Simulation summary

1. TiFe2In (P4/mmm, #123), spins up-down-up-down: LDA (remark: doubtful: it includes the strain energy of another functional's geometry) energy referenced to the calculation started from parallel spins 6.329 meV per Fe atom